Calculated properties

At the r2SCAN meta-GGA level, a C dangling bond (backed by three Si) with added H near the interface of nitrided SiO2 on the polar faces of 4H-SiC (1.0 Å into the 4H-SiC from interface 2, the C face, (000-1), of 4H-SiC against nitrided SiO2) (remark: one site in one model; this method missed its lab check) shows a C–H interatomic distance, q = 0 of 1.091 Å, a harmonic C–H stretching wavenumber in charge state 0 of 3085 cm⁻¹, an anharmonic C-H stretch vibration wavenumber, q = 0 of 2967 cm⁻¹, a C-D stretch frequency in the harmonic approximation, charge state 0 of 2265 cm⁻¹ and an anharmonic fundamental C–²H stretch wavenumber, charge state 0 of 2201 cm⁻¹.